First-principles data

U2FeP2 [P63/mmc] | PBE | site magnetic moment (max.) 1.32 μB | saturation magnetization 0.00 T | spin polarization ratio at the Fermi energy (absolute value) 0.0 %
Sn4In2Mn6Li [Amm2, No. 38] | r²SCAN | mean atomic volume 19.1 Å³/atom